First-principles data

[r2SCAN] ErPaMoO6 [P4_2nm] (remark: 4f levels left out): energy of formation including the spin-orbit interaction = -3.229 eV/atom
[r2SCAN] CePdPb [P-62m]: energy of formation including the spin-orbit interaction = -0.792 eV/atom, DOS at the Fermi level (SOC included) = 0.40 per eV per atom
[r2SCAN] Cs2NdNpO6 [Fm-3m] (remark: 4f levels left out): energy of formation including the spin-orbit interaction = -2.803 eV/atom
[r2SCAN] Pb2PdUS5 [Cmc21]: energy of formation including the spin-orbit interaction = -0.867 eV/atom, DOS at the Fermi level (SOC included) = 0.21 per eV per atom
[r²SCAN+rVV10] Cs3Tm3NpS8 [R-3m] (remark: 4f levels left out): energy of formation including the spin-orbit interaction = -2.115 eV/atom
[r²SCAN+rVV10] Tl3Ho3US8 [R-3m] (remark: 4f levels left out): energy of formation including the spin-orbit interaction = -1.692 eV/atom
[r²SCAN+rVV10] Rb2Tm2NpS6 [C2/m] (remark: 4f levels left out): energy of formation including the spin-orbit interaction = -2.087 eV/atom
[r2SCAN] Nd3UO6Cl3 [P6_3/m] (remark: 4f levels left out): energy of formation including the spin-orbit interaction = -3.381 eV/atom
[r2SCAN] Pr2US5 [Pnma] (remark: 4f levels left out): energy of formation including the spin-orbit interaction = -2.215 eV/atom
[r2SCAN] DyPaN2Se [I4mm] (remark: 4f levels left out): energy of formation including the spin-orbit interaction = -2.070 eV/atom
[r2SCAN] Ba2HoPaO6 [Fm-3m] (remark: 4f levels left out): energy of formation including the spin-orbit interaction = -3.645 eV/atom
[r²SCAN+rVV10] Rb2Nd2NpS6 [C2/m] (remark: 4f levels left out): energy of formation including the spin-orbit interaction = -2.041 eV/atom